Computed values

- monoclinic HfO2 in P21/c, interstitial Hf, charge +1, spin 1/2, about C1 symmetry, nucleus: Hf with 7 O at 2.11 to 2.26 Å and 1 Hf at 2.72 Å, 2.72 Å from the atom with the most spin: HSE06 hybrid DFT (remark: hardly checked against measurements for such a metal; the orbital term is left out, and may be large; the isotropic part lacks core polarization) ¹⁷⁷Hf Fermi contact hyperfine interaction 82.7 MHz, ¹⁷⁷Hf dipolar HFC A_dip (A∥ = A_iso + 2A_dip) 12.6 MHz